First-principles data

Within r2SCAN ΔSCF, a Ga atom (neighbours O at 1.81, 1.84 and 1.92 Å; H at 1.64 Å; nearest metal Zn at 3.05 Å; 1.64 Å from the defect) at an O vacancy holding two H (charge 0; as two H on metals; the missing O was bonded to 1 In, 1 Ga and 2 Zn; nearest metals Ga at 1.9 Å, Zn at 2.2 Å, In at 2.4 Å, Zn at 2.5 Å and Ga at 3.5 Å) in amorphous InGaZnO₄ generated with a cooling rate of 3 K/ps (remark: not checked against measurements; a learned potential made the glass) is found to have a Ga 2p core-level binding energy shift relative to the Ga average in the defect-free film of -0.04 eV.